| Formula | Symmetry | lab value | Theory | Remark | Effective mass of electrons [m_e] |
|---|---|---|---|---|---|
| CsRb3H4Se4 | P1 | - | HSE06 hybrid DFT | - | 0.35 |
| GaPSSe3 | P1 | - | AM05 | - | 0.81 |
| K3RbBr4 | Cmmm | - | DFT-LDA | - | 0.36 |
| Li6NI3 | P-3m1 | - | DFT (PBEsol) | - | 0.37 |
| KRb3BeP2 | R3m | - | r2SCAN+D3(BJ)-ATM | - | 0.33 |
| Mg2Al2S2Se3 | P-3m1 | - | r2SCAN+D3(BJ) | - | 0.39 |
| Mg2Sn2P3As | C2 | - | DFT-LDA | - | 0.10 |
| Cd2GeO4 | I-42m | Cd2GeO4 (amorphous): electron mass 0.33 m_e | HSE06 hybrid DFT | - | 0.31 |
| CsLuTe2 | R-3m | - | WC | - | 0.42 |
| AgCaCoH6 | F-43m | - | DFT (PBEsol) | - | 0.70 |
| Sc3AsSe3Te3 | R3m | - | rVV10 | - | 0.70 |
| CoZn3Te4 | P-42m | - | r2SCAN meta-GGA | - | 1.26 |
| Be3CdZn2Se6 | P3m1 | - | r2SCAN meta-GGA | - | 0.21 |
| RaMg2S2O | Immm | - | r2SCAN meta-GGA | - | 0.45 |
| LiNa2BN2 | I4/mmm | - | DFT-LDA | - | 0.48 |
| Na2InPS4 | I-42m | - | HSE06 hybrid DFT | - | 0.54 |
| Sc2SiO5 | Cmc21 | - | HSE06 hybrid DFT | - | 1.85 |
| SiSe2 | I-42d | - | WC | - | 0.49 |
| In4AlP4As | Imm2 | - | DFT (PBEsol) | - | 0.07 |
| Al2AsSb | Pmn21 | - | PBEsol+D3(BJ) | - | 0.34 |
| NaSrIrH6 | F-43m | - | DFT (PBEsol) | - | 0.52 |
| Cs2Rb2AuIBr2 | Cmmm | - | r2SCAN+D3(BJ) | doubtful | 1.09 |
| RbZnSbI6 | P312 | - | SCAN+rVV10 | - | 1.23 |
| CsKAgAs | Ama2 | - | PBEsol+D3(BJ) | - | 0.71 |